| crystal | space group | case | functional | surface energy [J/m2] |
|---|---|---|---|---|
| Al2 Ba1 Zn1 (112̄0) surface | R3̄m, rhombohedral | 4.3 Å film | r2SCAN meta-GGA | 0.7 |